DFT results

Formula; Symmetry; Case; Functional; Result
Sc6SbSe5; C2/m; tellurium incorporated on the selenium sublattice (Te_Se) (site 1 of 3), substitution level 1/20; DFT (PBEsol); substitutional energy 1.19 eV
Ta5W6Mo; Immm; neutral tungsten vacancy defect (Vac_W) (next to 2 Mo and 6 Ta), 24 atoms per supercell; DFT (PBEsol); density of states within about 0.4 eV of the Fermi energy 0.737 states/eV per atom
Cs2Fe2I5Br; Cm; -; DFT (r2SCAN); magnetization M 0.80 μB/atom
Fr3MnO4; Imm2; nitrogen incorporated on the oxygen sublattice (N_O) (6-fold site), substitution level 1/16; DFT (PBEsol); "calculated max. energy gap near EF 1.296 eV; calculated ε(lowest unoccupied) − ε(highest occupied) 0.101 eV"